DFT results

ordered InAs0.25P0.75 (space group P-43m), interstitial Ni, an ordered alloy / HSE / nearest-neighbour Ni–P distance, charge state +1 2.33 Å / nearest-neighbour Ni–P distance, charge state 0 2.30 Å